How well do first-principles methods describe NaTlO2 (R-3m)?

### Lattice constant a
| source | value | notes |
|---|---|---|
| PBE | 3.415 Å | calculated |
| PBEsol | 3.368 Å | calculated |
| r²SCAN | 3.369 Å | calculated |
| expt. | 3.35 Å | α-NaFeO2 type |
| expt. | 3.351 Å | CsCl2I type |

### Lattice constant c
| source | value | notes |
|---|---|---|
| PBE | 16.73 Å | calculated |
| PBEsol | 16.49 Å | calculated |
| r²SCAN | 16.39 Å | calculated |
| expt. | 16.52 Å | α-NaFeO2 type |